Computed values

PBE+D3 predicts that Ge1 N4 Si2 [Pm] (-3% (100) biaxial strain, out-of-plane dimension fixed) has a hole conductivity effective mass (directional harmonic mean) of 1.133 mₑ.